Q: What does GGA-PBEsol give for a 2D form of rhombohedral BN (thickness of 3 layers) (remark: doubtful)?
A: The E_vac − E_CBM is 1.5 eV.
Experimentally, BN (cubic, F-43m) has an electron affinity of -0.3 eV.

Task: estimate the r²SCAN+rVV10 result for a (112̄0) slab of Co₃Si₂ in No. 187 (3.8 Å thick film).
Answer: net magnetization 0.8 μ_B/atom

Task: estimate the PBE+D3(BJ) result for a neutral V_Zr center in HfZrS₄ in No. 164 (supercell of 36 atoms).
Answer: mean radial displacement of the defect's first coordination shell (positive outward) -0.264 Å and displacement d_max of the most displaced host atom 1.034 Å

Task: estimate the GGA-PBEsol result for a neutral V_Cu center in AgCuAl in No. 44 (supercell of 27 atoms).
Answer: mean radial displacement of the defect's first coordination shell (positive outward) -0.024 Å and displacement d_max of the most displaced host atom 0.240 Å

Q: What does GGA-PBEsol give for a (100) slab of AuCuAl₂ in No. 11 (18.6 Å thick film)?
A: The surface energy per unit area is 1.3 J/m^2.

Q: What does GGA-PBE give for a neutral S vacancy in CdZnSSe in Pmm2 (32-atom cell, from the pure elements)?
A: The ΔE_f is 2.6 eV.

Q: What does GGA-PBEsol give for S substituting for As in Ga3NPAs in Cm (25% S)?
A: The near-Fermi-level density of states (DOS, window half-width ≈ 0.4 eV) is 0.102 states/eV per atom.

Q: What does optB88-vdW give for ZnCdHg₂S₄ in No. 111 (remark: doubtful: the gap is so narrow that the bands may be inverted)?
A: The hole effective mass (harmonic mean over directions) is 0.104 m₀.